{"formula": "Ga₇P₆As", "sg": "R3", "case": "neutral vacant Ga site (site 2 of 3), vs. pure elements, 28 atoms/cell", "xc": "LDA", "remark": "doubtful: it includes the strain energy of another functional's geometry", "defect formation energy [eV]": 4.26}
{"formula": "Zn₃S₂Se (1 1 0)", "sg": "Cmc2₁", "case": "11.3 Å thin film", "xc": "PBEsol", "surface energy [J/m^2]": 0.44}
{"formula": "ordered In₀.₅Ga₀.₂₅Al₀.₂₅As", "sg": "I4̄2m", "case": "Ga-site Pb, 1-in-5 replacement", "xc": "B3LYP", "remark": "doubtful", "net spin magnetisation per cell [μB]": 1}
{"formula": "Na₅Co₂S₄Br", "sg": "Imm2", "case": "S-site Sb, 1-in-12 replacement", "xc": "r²SCAN", "cell length a [Å]": 9.143, "lattice parameter b [Å]": 9.197, "unit-cell parameter c [Å]": 6.271, "average distance from the impurity site to the 2 nearest atoms [Å]": 2.516, "relative change in volume per atom [%]": 2.798}
{"formula": "Ru₃Ir (112̄0)", "sg": "P6̄m2", "case": "5.4 Å thin film", "xc": "HSE06", "remark": "doubtful: it includes the strain energy of another functional's geometry", "surface energy [J/m^2]": 3.74}
{"formula": "NiCu₄Al₂", "sg": "Cm", "xc": "LDA", "computed VBM–CBM gap [eV]": 0.00}
{"formula": "TiNiGe₂ (1 0 1)", "sg": "P4/nmm", "case": "10.1 Å thin film", "xc": "HISS", "remark": "doubtful: it includes the strain energy of another functional's geometry", "surface energy [J/m^2]": 1.72}
{"formula": "ordered In₀.₁₂₅Ga₀.₈₇₅Sb", "sg": "Pmm2", "case": "Ga-site Ge (site 1 of 5), 1-in-14 replacement", "xc": "LDA", "computed E_LUMO − E_HOMO [eV]": 0.000}
{"formula": "ordered InAs₀.₂₅P₀.₁₂₅Sb₀.₆₂₅", "sg": "Cm", "xc": "N12", "mean atomic volume [Å³ per atom]": 31.8}
{"formula": "PdNi3GeSi3", "sg": "R3", "case": "neutral Pd-on-Ni antisite, 32-atom cell, from the pure elements", "xc": "MACE-MPA-0 (machine-learned potential)", "defect formation energy [eV]": 0.11}
{"formula": "In₂GaSb₃", "sg": "C2/m", "xc": "PBEsol", "cell length a [Å]": 6.105, "lattice parameter b [Å]": 5.930, "unit-cell parameter c [Å]": 17.11}
{"formula": "HfCl₂Br₂", "sg": "P2/c", "case": "Br-site Te, 1-in-12 replacement", "xc": "r2SCAN+D3(BJ)", "cell length a [Å]": 6.342, "lattice parameter b [Å]": 8.098, "unit-cell parameter c [Å]": 6.195, "mean distance between the dopant and the closest atom [Å]": 2.712, "relative change in volume per atom [%]": 1.690}
{"formula": "Ca2RhF8", "sg": "C2/m", "case": "(100) surface, 9.0 Å film", "xc": "PBEsol", "magnetic moment [μ_B/atom]": 0.09}
{"formula": "CrRh₂", "case": "(001) surface slab, slab thickness of about 11 Å", "xc": "r²SCAN", "remark": "doubtful", "magnetic moment [μ_B/atom]": 0.67}
{"formula": "CuIn", "sg": "C2/m", "case": "In-site Ge (next to 6 Cu and 6 In), 1-in-15 replacement", "xc": "LDA", "density of states N(E) averaged over approximately EF ± 0.4 eV [states/eV per atom]": 0.261}
{"formula": "ordered Hf₀.₂₅Ti₁.₇₅ZnN", "sg": "Aem2", "case": "large pair separation", "xc": "OFR2", "remark": "doubtful: it includes the strain energy of another functional's geometry", "pair association energy (negative favors association) [eV]": 0.005}
{"formula": "TaRuAu", "sg": "I4mm", "case": "(100) surface, 13.2 Å film", "xc": "r²SCAN", "vacuum work function [eV]": 4.03}
{"formula": "BaCuSn3", "sg": "I4mm", "xc": "MACE-MPA-0 (machine-learned potential)", "ΔEf [eV/atom]": -0.40}
{"formula": "ordered Sc₀.₃₇₅In₀.₂₅Al₀.₃₇₅N", "sg": "P3m1", "xc": "PET-OMat-S+D3(BJ) (machine-learned potential)", "elastic stiffness constant C44 [GPa]": 53.49, "Poisson's ratio (Hill)": 0.328}
{"formula": "Au", "sg": "Im3̄m", "case": "substitutional Cr impurity, x_Cr = 12.5%", "xc": "PBEsol+DMFT", "maximum long-time d-shell magnetic moment in the paramagnetic phase [μB]": 4.474, "largest unscreened (instantaneous) d-shell local moment [μB]": 4.537}
{"formula": "Ti₂CAs (112̄0)", "sg": "R3̄m", "case": "4.8 Å thin film", "xc": "LDA", "vacuum work function [eV]": 4.54}
{"formula": "ScZr₂NbC₄", "sg": "Imma", "xc": "r2SCAN+rVV10", "ΔEf [eV/atom]": -0.91}
{"formula": "Ta3Ru4Al", "sg": "R-3m", "case": "(11-20) surface, 10.9 Å film", "xc": "TM", "remark": "doubtful: it includes the strain energy of another functional's geometry", "surface energy [J/m^2]": 2.71}
{"formula": "ZrNi₂Cu (1 0 0)", "sg": "I4/mmm", "case": "7.6 Å thin film", "xc": "r²SCAN", "density of states N(E) averaged over approximately EF ± 0.2 eV [states/eV per atom]": 0.836}